| Formula | System | Functional | Remark | Energy of the activated complex relative to the reactant in the gas phase [eV] |
|---|---|---|---|---|
| dissociation of adsorbed CH3CH(CH3)OH into adsorbed CH3CH(CH2)OH and H on the Ru(0001) surface precovered with 1.9 MeCp ligands per nm² | surface cell area 1.59 nm² | RPBE//rev-vdW-DF2 | any barrier to entering the layer is left out | 1.39 |
| the reaction Cu(hfac)(cod)* → Cu(cod)* + hfac* on Al-terminated θ-CuAl2(001) precovered with 15.9 Al per nm² | 1.83 nm² cell, cod: 1,5-cyclooctadiene, hfac: hexafluoroacetylacetonate | r2SCAN+rVV10//rev-vdW-DF2 | the same calculation in rev-vdW-DF2 missed its lab check on clean surfaces' barriers; the saddle has no imaginary mode on a rigid slab | -2.92 |